Calculated properties

With HSE06 hybrid DFT, we obtain for Fe at the Ta position in B-Ta2O5 (C2/c, no. 15) a shortest Fe–O bond length, q = -3 of 1.96 angstrom and a Fe off-site displacement, q = -3 of 0.05 angstrom.